Simulation summary

With rev-vdW-DF2, we obtain for ZrS2IBr (P-1) a mean electron mass of 2.03 m_e.
With r2SCAN-L, we obtain for In6P5As (C2, monoclinic) a mean electron mass of 0.06 m_e.
With LAK, we obtain for K2LiAg3V2O8 (P-4) a mean electron mass of 0.89 m_e.
Calculations on TiCu2MgS4 (I-4, tetragonal) with r2SCAN (remark: doubtful) yield a mean electron mass of 1.47 m_e.